We ran r2SCAN-D4//ωB97X-D3(BJ) on the gas-phase ion-pair formation e⁻ + GeMe2F2 → GeMeF2⁻ + CH3⁺ + e⁻ (remark: not checked against measurements) and found that its thermochemical threshold energy at 0 K is 11.02 eV.

When the gas-phase ion-pair formation e⁻ + SnCl4(NCMe) → SnCl4⁻ + MeCN⁺ + e⁻ (NCMe: acetonitrile) is calculated with PBE0-D3(BJ)//ωB97X-D3(BJ) (remark: not checked against measurements), the thermochemical threshold energy at 0 K is 9.57 eV.